Calculated properties

- an O vacancy with added Cl near the interface of SiO2 on Si(001) (model 2), 0.8 Å into the Si from interface 1: r2SCAN (remark: one site in one model; shallow levels aren't counted; the passivant doesn't stay bonded at the defect) stable defect charge at EF − EV = 0, with EV that of Si 1 e, stable charge q with the Fermi energy at the bottom of the Si conduction band -1 e